Computed values

RuAgPtNiAl4 (space group Pmmm) by PET-OMat-S (machine-learned potential) -> ΔEf -0.61 eV atom⁻¹
Cu8 Pd1 (space group I4/mmm, No. 139), +2.4% [001] uniaxial strain, lateral dimensions fixed by DFT (r2SCAN) -> strain energy Es 3.547 meV/atom, applied uniaxial stress (σ > 0 for tension) 4.570 GPa
Cu1 Ga1 O6 Si2 (space group R3, No. 146), +1% biaxial strain parallel to (0001) by DFT (PBEsol) -> volume 9.0 Å³ per atom
AlMo5 (space group Cmmm), -0.75% biaxial strain in the (010) plane by hybrid DFT (HSE06) -> volume 15.1 Å³ per atom
As5 B6 Sb1 (space group Cm, No. 8), -2% biaxial strain parallel to (001) by hybrid DFT (HSE06) -> lattice parameter a 17.46 Å, b 3.359 Å, c lattice constant 5.973 Å, calculated density 5.615 g/cm3, avg. NN distance rNN 2.050 Å, shortest As nearest-neighbour distance 2.008 Å
Pd8 Te1 (space group I4/mmm, No. 139), +1.5% [110] uniaxial strain by DFT (r2SCAN) -> mean transverse strain ε_trans -0.702 %
Ta2VMn3 (space group P63/mmc) by DFT (r2SCAN) (remark: doubtful) -> average DOS within approximately ±0.4 eV of the Fermi level 0.781 states/eV per atom, near-EF spin polarization 26.13 %, largest local magnetic moment (spin contribution) 2.178 μB
Al2 C5 Hf3 N1 Y1 (space group P1, No. 1) by DFT (r2SCAN) -> ΔEf -0.59 eV atom⁻¹
Ni5 Pt6 Si1 (space group Cmmm, No. 65) by PET-OMat-S (machine-learned potential) (remark: without LO-TO splitting) -> top zone-centre optical mode 276 cm-1
Al2 Mg3 S6 (space group R3, No. 146), with the lattice vectors of Mg₃Al₂Se₆ by hybrid DFT (HSE06) -> theoretical lowest direct bandgap 3.485 eV, Hill shear modulus 21.84 GPa, Hill Young's modulus EH 51.93 GPa, C11 59.34 GPa, C12 14.61 GPa, C13 10.13 GPa
Bi3 Mg4 Rb1 (space group P4/mmm, No. 123) by DFT (PBEsol) -> mh* (harmonic average over directions) 0.339 m_0, Hill shear modulus 12.09 GPa, Hill Young's modulus EH 30.71 GPa, C11 55.46 GPa, C12 9.05 GPa
Mo2ZrSe5Te (space group P3m1) by rev-vdW-DF2 -> ΔEf -0.64 eV atom⁻¹
Hg5 Se4 Te1 (space group P3m1, No. 156), -1.5% [0001] uniaxial strain by DFT (r2SCAN) -> mean transverse strain ε_trans 0.465 %
As2 Hf1 Pb2 Zr3 (space group P3̄m1, No. 164), P3̄m1 configuration, 0% heteroatomic pairs by DFT (PBEsol) -> ΔEf -0.68 eV atom⁻¹
PbCdSTe (space group R3m), at 1 GPa by M06-2X -> theoretical lowest direct bandgap 3.486 eV
HgO (space group P3221) by rev-vdW-DF2 (remark: doubtful: the differences between the cells may be largely numerical noise or rounding) -> me* 1.79 m_0